Simulation summary

r²SCAN+U gives VAl₃O₆ in R3, No. 146 a shear modulus μ of 124 GPa and a modulus of elasticity of 319 GPa.
r2SCAN gives FeCrP in P6̄2m, No. 189 a shear modulus μ of 133 GPa and a modulus of elasticity of 316 GPa.
r2SCAN predicts that CuAsF₆ in R3̄, No. 148 has a shear modulus μ of 11 GPa and a modulus of elasticity of 26 GPa.
r²SCAN+rVV10 gives GaInSb₂ in C2/m, No. 12 a shear modulus μ of 23 GPa and a modulus of elasticity of 59 GPa.
r²SCAN+rVV10 gives defect chalcopyrite ZnGa2Se4 in I-4 a shear modulus μ of 29 GPa and a modulus of elasticity of 72 GPa.
r2SCAN gives TiZr₆LiB₁₆ in P6/mmm, No. 191 a shear modulus μ of 223 GPa and a modulus of elasticity of 504 GPa.
r2SCAN gives ZrRh4Ir in Cmmm a shear modulus μ of 133 GPa and a modulus of elasticity of 339 GPa.
PBEsol gives FeMn₂V₃ in P3̄m1, No. 164 a shear modulus μ of 115 GPa and a modulus of elasticity of 301 GPa.
r²SCAN+U gives SrCoO₅As in C2/c, No. 15 a shear modulus μ of 48 GPa and a modulus of elasticity of 125 GPa.
r2SCAN gives IrMn₃Si in P2₁3, No. 198 a shear modulus μ of 80 GPa and a modulus of elasticity of 203 GPa.
r2SCAN predicts that ReSi₁₈N₃₀H₁₁ in P1, No. 1 has a shear modulus μ of 82 GPa and a modulus of elasticity of 195 GPa.
r2SCAN predicts that SrBr₂ in Pnma, No. 62 has a shear modulus μ of 10 GPa and a modulus of elasticity of 26 GPa.
r2SCAN gives MnZr₂B₆ in Pbam, No. 55 a shear modulus μ of 210 GPa and a modulus of elasticity of 473 GPa.
r2SCAN predicts that WNbS₄ in P6̄m2, No. 187 has a shear modulus μ of 27 GPa and a modulus of elasticity of 66 GPa.
r2SCAN gives InFeO₂F₂ in I4₁md, No. 109 a shear modulus μ of 52 GPa and a modulus of elasticity of 139 GPa.
PBEsol predicts that NiFeSi in Pnma, No. 62 has a shear modulus μ of 90 GPa and a modulus of elasticity of 238 GPa.
r²SCAN+U predicts that MoVY₂O₆ in R3, No. 146 has a shear modulus μ of 55 GPa and a modulus of elasticity of 148 GPa.
r2SCAN gives CsRbSc₆In₆N₂O₄F₄₀ in P1̄, No. 2 a shear modulus μ of 17 GPa and a modulus of elasticity of 41 GPa.
r²SCAN+U gives Mo₁₆YO₄₄ in P1, No. 1 a shear modulus μ of 27 GPa and a modulus of elasticity of 65 GPa.
r2SCAN gives CrTiGe in P4/nmm, No. 129 a shear modulus μ of 68 GPa and a modulus of elasticity of 172 GPa.
r2SCAN gives MgBe2S3 in Cc a shear modulus μ of 43 GPa and a modulus of elasticity of 110 GPa.
r2SCAN predicts that In₂Ni₃O₆ in C2/m, No. 12 has a shear modulus μ of 73 GPa and a modulus of elasticity of 188 GPa.
revTPSS gives Ti₅BAs₃ in P6₃/mcm, No. 193 a shear modulus μ of 120 GPa and a modulus of elasticity of 288 GPa.
r2SCAN predicts that Al₆CuPd₃Fe₂ in Immm, No. 71 has a shear modulus μ of 69 GPa and a modulus of elasticity of 179 GPa.
r2SCAN gives Y2Mn2CoGa in C2/m a shear modulus μ of 43 GPa and a modulus of elasticity of 108 GPa.
r²SCAN+U gives Ni₄ZnO₅ in C2/m, No. 12 a shear modulus μ of 99.7 GPa and a modulus of elasticity of 258 GPa.
PBEsol gives Ta₂HfN₄H₂ in P3̄m1, No. 164 a shear modulus μ of 84.4 GPa and a modulus of elasticity of 201 GPa.
r2SCAN predicts that KCO₃ in P2₁2₁2, No. 18 has a shear modulus μ of 7 GPa and a modulus of elasticity of 20 GPa.
r2SCAN predicts that FeMn₃BaF₁₁ in R3c, No. 161 has a shear modulus μ of 22 GPa and a modulus of elasticity of 60 GPa.
r2SCAN predicts that Ir₃Ni₂Th in P6/mmm, No. 191 has a shear modulus μ of 98 GPa and a modulus of elasticity of 258 GPa.
r²SCAN+U gives WCrO₄ in P4̄2₁m, No. 113 a shear modulus μ of 120 GPa and a modulus of elasticity of 308 GPa.
r2SCAN predicts that OsTc₅Re₃Ge in Pm, No. 6 has a shear modulus μ of 126 GPa and a modulus of elasticity of 335 GPa.